Simulation summary

At the rev-vdW-DF2 level, Ni-substituted Ta(110) (one host atom replaced in the top layer) (remark: this method missed its lab check on pure metals) shows a substitution energy relative to bulk Ta and ferromagnetic bulk Ni of -0.41 eV and an energy change on moving the impurity to this site from an equivalent site 4.6 Å below the surface of -0.37 eV. According to HSE06 ΔSCF on r2SCAN geometries, a Ga atom (neighbours O at 1.76, 1.82 and 1.94 Å; H at 1.72 Å; nearest metal Zn at 3.03 Å; 1.72 Å from the defect) at an O vacancy holding one H (charge +1; as H on metal; the missing O was bonded to 1 In and 2 Ga; nearest metals Ga at 1.8 Å, Ga at 1.8 Å, In at 2.2 Å, Zn at 3.4 Å and In at 3.4 Å) in amorphous InGaZnO4 of low density (5.53 g/cm³) (remark: not checked against measurements; a learned potential made the glass; without the cell's charged background, about 0.2 eV higher per unit of positive charge) has an E<sub>B</sub>(Ga 2p) − ⟨E<sub>B</sub>(Ga 2p, defect-free film)⟩ of 0.74 eV. At the r²SCAN level, Li_i at the I2 fault lying in the (0001) plane in CdS (cadmium(II) sulfide) [#186] (charge state +1) (remark: not checked against measurements) shows a minimum segregation energy over sites in the planar fault, for the side of the polar fault on which the defect has the lower energy, negative if bound to the fault of -0.190 eV. At the r²SCAN level, an In atom (neighbours O at 2.11, 2.12, 2.13, 2.15 and 2.25 Å; nearest metal Zn at 2.99 Å; 2.02 Å from the defect) at an O vacancy holding one H (charge 0; as H on metal; the missing O was bonded to 2 In and 2 Zn; nearest metals In at 1.8 Å, In at 2.0 Å, In at 2.5 Å, Zn at 2.5 Å and Zn at 2.8 Å) in non-crystalline In–Ga–Zn oxide with [In]:[Ga]:[Zn] = 5:1:6 (remark: not checked against measurements; a learned potential made the glass; it may ionize in a larger cell; this method's Ga and In couplings were 30 to 70% too small in two measured radicals; the isotropic part lacks core polarization; this form is never the stable one in HSE06) shows a Fermi contact term for ¹¹⁵In of 790 MHz, a ¹¹⁵In HFCC (smallest-magnitude principal component) of 750 MHz, an A<sub>mid</sub>(¹¹⁵In) (hyperfine principal value of intermediate magnitude) of 753 MHz and a ¹¹⁵In A-tensor principal value (largest by absolute value) of 866 MHz. According to r2SCAN+rVV10, the reaction HfCl4 → HfCl3* + Cl* on clean Mo(110) (in-plane cell area 1.12 nm²) (remark: this method missed its lab check on barriers; an unconfirmed saddle) has a reaction barrier from the adsorbed state of 0.05 eV and an apparent activation energy relative to the separated reactants of -3.18 eV. At the transition-state theory on ωB97M-V//r2SCAN+rVV10 level, the reaction MoCp2H2 → MoH(C5H5)2* + H* (MoCp2H2 = bis(cyclopentadienyl)dihydridomolybdenum) on amorphous Al2O3 with 7.2 OH per nm² (1.11 nm² cell, gas at 10 Pa) (remark: r2SCAN+rVV10 missed its lab check on sticking probabilities; one patch of a glass that a learned potential made; the slab has a lower form; with estimated vibrations) shows a log10 k<sub>fwd</sub> (k<sub>fwd</sub> in s⁻¹, adsorbed reactant) at 250 °C of -6.4. According to ωB97M-V/C-PCM//B3LYP-D4, aqueous-phase scission of the silicon–oxygen bond in Si(OH)<sub>2</sub>F-OSiH<sub>3</sub> (a molecular model for SiO<sub>2</sub>) by HF (no further explicit waters, etchant at 1 mol/L, associative path) (remark: this method missed its lab check; in ωB97M-V/SMD it lies below a neighboring minimum, so is no barrier from that side; the vibrations don't confirm a saddle) has a TS3 free energy vs. free reactants (Si-O bond rupture, 25 °C) of 22.9 kJ/mol. According to PBEsol, H replacing O in amorphous Al<sub>2</sub>O<sub>3</sub> between ruthenium (0001) electrodes (1.1 Å from the terminating plane of the electrode at interface 1, local bonding 2 Al + 1 Ru, density per area 10.5×10¹³ cm⁻²) (remark: one site in one model; the defect moves or rebonds away from this site; only its sign was checked against measurements) has a shift of the metal/oxide barrier for electrons (positive toward higher effective work function) of -0.47 eV. At the HISS level, Mn on Hf's site in HfZrO4 [Pc] (net spin 3 μB at charge 0 and 4 μB at charge -1) (remark: this method missed its lab check) shows a (-/0) CTL above the VBM of 1.99 eV and a (-/0) CTL below the CBM of 4.50 eV. According to transition-state theory on r2SCAN+rVV10, the reaction [C2H3O2]* + Hf(MeCp)2Me(OMe) → Me* + [C2H3O2]Hf(MeCp)2(OMe)* (Hf(MeCp)2Me(OMe) = methoxo(methyl)bis(methylcyclopentadienyl)hafnium) at a full inhibitor layer of acetic acid (bound by AcOH → C2H3O2* + ½ H2; 7.4 per nm²) on clean W(110) (1.48 nm² surface unit cell, gas-phase pressure of 10 Pa) (remark: not checked against measurements; from a constrained structure, not a true saddle; the final products' energy is unknown; with estimated vibrations) has a base-10 logarithm of the per-site net rate in s⁻¹ at 150 °C, assuming no competing reactions of -83.1, a base-10 logarithm of the per-site net rate in s⁻¹ at 250 °C, assuming no competing reactions of -68.2 and a base-10 logarithm of the per-site net rate in s⁻¹ at 350 °C, assuming no competing reactions of -58.1. According to r2SCAN (VASP), Ir substituting for Ru at an intrinsic stacking fault (ISF) on (111) in Ru (ruthenium metal) [#225] (remark: this method missed its lab check) has a Δγ per 1% of sites (dilute random solution estimate) of 10.9 mJ/m². At the r2SCAN+rVV10 level, the reaction H2S(g) → SH* + H* (dissociative adsorption) at two bonded surface atoms (bare Ge and bare Ge) on hydrogen-passivated germanium (110) surface outside the reaction site (in-plane supercell area 1.36 nm²) (remark: this method missed its lab check on barriers) shows an energy barrier measured from the adsorbed state of 0.40 eV, a TS energy vs. separated reactants of -0.32 eV and a reverse barrier of 1.54 eV. According to PBEsol, the band of the antisymmetric Si-C stretch of CH3 bonded to Si (mixed with the rock of CH3 bonded to Si; motion of the slab's own bonds; the lower in wavenumber of 2 such; one mode per cell) at the reacting site after the step N-H* + SiMe3(NMe2) → N-SiMe3* + HNMe2 on SiO<sub>2</sub>(101) (α-cristobalite, 4.9 NH<sub>2</sub>/nm²) (1.6 nm² per periodic cell) (remark: not checked against measurements; one of several forms of this termination; the product may have lower forms; less sure, as it couples to atoms that were held) has an infrared band strength per cell for out-of-plane polarisation of 1.6 km/mol. At the CCSD(T)//ωB97X-D3(BJ) level, the gas-phase dissociative ionization e⁻ + Al(nPr)Cl → AlCl + nPr⁺ (rearranged) + 2 e⁻ (remark: not checked against measurements) shows a thermodynamic threshold (T = 0 K) of 8.53 eV. At the LDA level, cubic (B1) AlN with 18.8% Zn on the cation sublattice and 6.25% compensating vacancies on the N sublattice (stress-free, Al<sub>39</sub>Zn<sub>9</sub>N<sub>45</sub> SQS supercell, one configuration) (remark: the same calculation in r2SCAN+rVV10 missed its lab check) shows an energy relative to the wurtzite phase of 214.3 meV per formula unit. According to rev-vdW-DF2//r2SCAN+rVV10, the etch step (*Si)2(*SiCl)Si• + SF4(g) → (*Si)2(*SiCl)SiF + SF3(g) (the dangling bond taking F from SF4) on Si(100)-(2×1):Cl with one Cl on each dimer atom (1.18 nm² slab cell) (remark: not checked against measurements) has an energy of adsorption before the reaction step (negative if bound) of -0.32 eV, a reaction energy from the separated reactants to the separated products of -1.67 eV, an energy of the adsorbed product state with respect to the separated reactants of -1.87 eV and an energy change on desorption of the gaseous product of 0.20 eV. According to scalar-relativistic r2SCAN, an isolated pair of neutral Cl and Fe atoms (lowest electronic state found, spin-unrestricted) has a net number of unpaired spins at a separation of 1.1 Å of 3, a net number of unpaired spins at a separation of 1.2 Å of 3, a net number of unpaired spins at a separation of 1.3 Å of 3, a net number of unpaired spins at a separation of 1.4 Å of 3, a net number of unpaired spins at a separation of 1.5 Å of 3 and a net number of unpaired spins at a separation of 1.6 Å of 3. According to HSE06, a Ti interstitial defect in 4H-silicon carbide (4H polytype, charge +2, spin 1, about C3v symmetry, nucleus: Si with 4 C at 1.88 Å, 3.95 Å from the atom with the most spin, mean of 3 alike) has a spin-up minus spin-down electron count in the atom's Voronoi cell of 0.009 electrons, a N<sub>s</sub>↑ − N<sub>s</sub>↓ in the atom's PAW sphere of -0.001 electrons, an atomic p spin population ρ<sub>p</sub> (PAW sphere) of -0.003 electrons and an atomic d spin population ρ<sub>d</sub> (PAW sphere) of 0.005 electrons. According to LDA, the polar o-phase of Hf<sub>0.5</sub>Zr<sub>0.5</sub>O<sub>2</sub> (Pca2₁) ((111) film with ε<sub>xx</sub> = ε<sub>yy</sub> = +2% in the film plane, one quasirandom Hf<sub>16</sub>Zr<sub>16</sub>O<sub>64</sub> supercell, monodomain, index 1 for the long axis, index 3 for the polarization direction relative to fluorite) (remark: not checked against measurements) has an effective d<sub>33</sub> of a film clamped by its substrate, along the film normal of -0.76 pm/V. According to LDA on PBEsol geometries, randomly distributed substitutional O on C sites in TiC (titanium monocarbide) [#225] (5.8 defects per 100 lattice sites, i.e. 12% of the C sublattice) has a density of states at the Fermi level of 0.22 states/(eV atom). According to RPBE, the Σ59 (7-13)[11-2] symmetric tilt grain boundary in CsCl-type RuAl (remark: not checked against measurements; may depend on the cell's size) has a σ<sub>GB</sub> (grain boundary energy) of 1.557 J/m². At the HSE06 level, Y on the Ba site in tetragonal barium titanium oxide (remark: the perfect host is probably unstable at 0 K) shows a shortest Y–O bond length, q = +1 of 2.26 Å, an Y displacement from the ideal lattice site, charge state +1 of 0.58 Å, a shortest Y–O bond length, q = 0 of 2.25 Å and an Y displacement from the ideal lattice site, charge state 0 of 0.57 Å. At the HSE06 (partly with r2SCAN force constants) + T-matrix and Boltzmann transport level, C on the P site in InP (indium(III) phosphide) (-1 charge state, 1 × 10²⁰ defects per cm³, excluding phonon scattering by free carriers) (remark: the same calculation in r2SCAN missed its lab check on dopants that give free carriers; the defect's scattering is probably a little low) shows a κ<sub>lat</sub> at 300 K with the defect modeled as a pure force-constant perturbation of 45.8 W m-1 K-1. According to PBEsol on rescaled r2SCAN geometries, an isolated [001] wire in vacuum, 1 nm in diameter, of TiSi<sub>2</sub> (titanium disilicide) [#70] (crystal axes a, b, c in increasing length, each repeating unit containing 48 atoms as Ti<sub>16</sub>Si<sub>32</sub>) (remark: this method missed its lab check on elements' work functions; partly reconstructed from the ideal cut) has a Φ of 4.17 eV. According to HSE06, a vacancy of Se beside a vacancy of Se across the layer in free-standing monolayer 1T-SnSe2 (remark: depends on the cell's size; not checked against measurements) has a formation energy for q = 0 with μ_Se = E(bulk Se) of 1.82 eV, an E<sub>form</sub> of the neutral defect, Sn-rich of 0.61 eV and an E<sub>form</sub> of the neutral defect, Se-rich of 1.82 eV. At the r2SCAN + spin-orbit coupling level, fcc barium metal (geometry optimized at the r²SCAN level) (remark: the lattice has imaginary phonons at 295 K in one or more functionals) shows a ballistic conductance per unit area across the (001) plane of 0.186 ×10¹⁵ S/m², a ballistic conductance per unit area across the (110) plane of 0.187 ×10¹⁵ S/m² and a ballistic conductance per unit area across the (111) plane of 0.177 ×10¹⁵ S/m². According to r2SCAN + spin-orbit coupling, ThCr2Si2-type SrPd2Sb2 [I4/mmm] (r2SCAN structure) has a ρ₀λ product along a (constant mean free path approximation) of 18.4 ×10⁻¹⁶ Ω m², a ρ₀λ product along c (constant mean free path approximation) of 12.1 ×10⁻¹⁶ Ω m² and a ρ×λ figure of merit (constant mean free path, from the isotropic average of the conductivity tensor) of 15.7 ×10⁻¹⁶ Ω m². At the rev-vdW-DF2 level, the reaction Ir(EtCp)(cod)(g) + AlCl3(g) + 6 H2(g) → IrAl(s) + 15/2 C2H4(g) + 3 HCl(g) (cod: 1,5-cyclooctadiene) (remark: this method missed its lab check, putting depositions too far uphill) shows a reaction energy (electronic) of 3.42 eV, a free energy change of the reaction at 200 °C, 1 bar of each gas of 0.78 eV, a free energy change of the reaction at 300 °C, 1 bar of each gas of 0.16 eV and a free energy change of the reaction at 400 °C, 1 bar of each gas of -0.44 eV. According to ωB97M(2)//PBE0-D3(BJ), the gas-phase reaction GeBr4 + H2O → GeBr3(OH) + HBr (remark: not checked against measurements; the barrier from the reactants' complex may be much higher) has a single-step enthalpy of the transition state relative to separated reactants at 298 K of 99.4 kJ/mol. According to r2SCAN+rVV10, an isolated slab with 16 metal-atom layers built from bulk P21/c ZrO<sub>2</sub> in the (011) orientation (uncovered surfaces) (remark: not checked against measurements) has a vertical distance from cation layer 7 to cation layer 8, counted from the surface and averaged over the upper and lower faces of 1.552 Å and a vertical distance from cation layer 8 to cation layer 9, counted from the surface and averaged over the upper and lower faces of 2.148 Å. At the LC-ωPBE-D3(BJ)/SMD//B3LYP-D4 level, the aqueous reaction H2O + H4O4Si2 (SMILES O[Si]1(O)O[SiH2]O1) → Si(OH)3(OSiH2OH) (solutes in molecular (undissociated) form, 1 M in pure water, implicit solvation only) (remark: checked against only a few measurements) shows a ΔG of reaction (25 °C) of -82.0 kJ/mol. At the r²SCAN level, the Frank partial at the edge of a vacancy-type faulted loop in BAs (boron arsenide) [#216] (b = 1/3⟨111⟩, line direction ⟨110⟩, stacking fault on (111), lowest-energy core structure found, dislocation dipole array with core separation 14 Å) (remark: not checked against measurements) shows a smallest B-As bond distance at the As core of the dislocation of 2.00 Å, a maximum B–As bond length at the As core of 2.34 Å, a shortest As-As bond length at the As core of 2.54 Å and a longest As–As bond length in the As dislocation core of 2.71 Å.